Simulation summary

r²SCAN+rVV10 predicts that the reaction Ti-O + H2 → Ti-H + H-O of one molecule with one Ti-O bond in amorphous TiO2 (lowest found in a search over such bonds) (remark: this method missed its lab check on reaction energies; a learned potential made the glass; the search is unsure in glasses with a metal; reducing the cations instead may be far more favourable; the attacked bond doesn't fully break) has a ΔrE relative to the infinitely separated molecule and glass, negative if exoergic of 0.45 eV.

rev-vdW-DF2//r²SCAN+rVV10 predicts that the reaction [C2H2N3]* + HfCp(NMe2)3 → NMe2* + [C2H2N3]Hf(C5H5)(NMe2)2 (HfCp(NMe2)3 = (cyclopentadienyl)tris(dimethylamido)hafnium) at a full inhibitor layer of 1,2,4-triazole (bound by triazole + OH* → C2H2N3* + H2O; 3.4 per nm²), less one molecule per cell, on amorphous SiO2 film surface with an areal OH density of 4.1/nm² (1.45 nm² cell) (remark: not checked against measurements; one patch of a glass that a learned potential made; the slab has a lower form) has an overall reaction energy, separated reactants to separated products of -0.70 eV.

RPBE//rev-vdW-DF2 gives the reaction CHC(C)C(CH3)CO* → CCC(CH3)CO* + CH* on Ru(10-15) (remark: not checked against measurements) a ΔE of reaction with adsorbates at infinite separation of 0.00 eV.

r²SCAN+rVV10 predicts that the reaction O-H* + HfCp(NMe2)3 → O-Hf(C5H5)(NMe2)2* + HNMe2 (HfCp(NMe2)3 = (cyclopentadienyl)tris(dimethylamido)hafnium) at a full inhibitor layer of 3-hexyne (bound by hexyne + H* → C6H11*; 2.5 per nm²), less one molecule per cell, on amorphous HfO2 film surface with an areal OH density of 6.7/nm² (1.19 nm² cell) (remark: not checked against measurements; a spectator ligand has slipped on or left its metal; one patch of a glass that a learned potential made) has an energy of the adsorbed products relative to the separated reactants of -0.98 eV.

r²SCAN+rVV10//rev-vdW-DF2 gives CH3CH(CH2)NC(CH3)NC(CH2)CH2(a) → CH3C(N)NC(CH2)CH2(a) + CH3CHCH2(a) on the copper (111) surface (remark: not checked against measurements) a ΔE of reaction with adsorbates at infinite separation of 0.53 eV.

RPBE//rev-vdW-DF2 gives the reaction Ni(cyclo[CCHCHCHCH])* → Ni* + cyclo[CCHCHCHCH]* on Ni-terminated δ-Ni2Si(100) (axes b < a < c) (remark: this method puts whole depositions too far uphill) a ΔE of reaction with adsorbates at infinite separation of 0.25 eV.

r²SCAN+rVV10 gives the reaction EtOH → OEt* + H* (by O-H scission, with the H going to the surface's N; EtOH = ethanol) on bare TiN(100) (1.16 nm² cell) (remark: not checked against measurements) an energy of the adsorbed products relative to the separated reactants of -0.86 eV.

rev-vdW-DF2//r²SCAN+rVV10 predicts that the reaction Hf(NMe2)3* → Hf(NMe2)2* + NMe2* (further dissociation; following Hf(NMe2)4 → Hf(NMe2)3* + NMe2*; the grafted Hf is bonded to two O of the surface) on bare amorphous InGaZnO4 (1.16 nm² cell) (remark: not checked against measurements; one patch of a glass that a learned potential made; other bonds change too; the initial surface has a lower form) has a reaction energy (ΔE_rxn) of 0.11 eV.

r²SCAN+rVV10//rev-vdW-DF2 predicts that the reaction CHNH2* → CNH2* + H* on Al/Ir-terminated IrAl(110) (remark: not checked against measurements) has a ΔE of reaction with adsorbates at infinite separation of -0.38 eV.

r²SCAN+rVV10//rev-vdW-DF2 gives the reaction Ir(acac)(CO)2* + H* → Ir(CO)2* + Hacac* on Ir(211) (Hacac: acetylacetone (enol), acac: acetylacetonate) (remark: this method puts whole depositions too far uphill) a ΔE of reaction with adsorbates at infinite separation of -0.02 eV.

optB88-vdW//rev-vdW-DF2 gives CH3NH2(ads) → CH2NH2(ads) + H(ads) on the Mo(110) surface (remark: not checked against measurements) a ΔE of reaction with adsorbates at infinite separation of -0.46 eV.

r²SCAN+rVV10//rev-vdW-DF2 predicts that the conversion of adsorbed TaF5 and adsorbed AlCl3 into adsorbed AlCl3F and adsorbed TaF4 on Al-terminated Al3Ta(110) (remark: this method puts whole depositions too far uphill) has a ΔE of reaction with adsorbates at infinite separation of -0.20 eV.